Calculated properties

r2SCAN+U+rVV10 predicts that Tl₂CuVCl₆ in P3̄m1 has a V-site Vzz of 6.50 ×10²¹ V/m², a η of the EFG at V of 0.00, a V quadrupolar coupling constant CQ (absolute value) of 8.17 MHz, a highest nuclear quadrupole resonance frequency of vanadium of 1.75 MHz, a Cl-site Vzz of -6.73 ×10²¹ V/m² and a η of the EFG at Cl of 0.85.

r²SCAN predicts that YTiAs₂ in R3̄m has a number of electrons in occupied 4d states per Y atom of 2.1, a number of electrons in occupied 3d states per Ti atom of 2.8, a DOS-weighted average of E − EF over occupied Ti 3d states of -2.50 eV, a number of electrons in occupied 4s states per As atom of 1.6, a DOS-weighted average of E − EF over occupied As 4s states of -11.32 eV and a number of electrons in occupied 4p states per As atom of 3.9.

r²SCAN predicts that Cr₅Co₆Ru in Cmmm has a ρλ along the worst axis of 13.1 ×10⁻¹⁶ Ω m² and a spin polarisation of the current of 59 %.

r2SCAN+rVV10 predicts that C₂₀H₂₀I₃N₄O₂Re in P1̄ has a first-neighbor distance r(H–C) of 1.08 angstrom, a first-neighbor distance r(N–C) of 1.35 angstrom, a first-neighbor distance r(Re–O) of 1.76 angstrom and a nearest-neighbour I–I distance of 2.94 angstrom.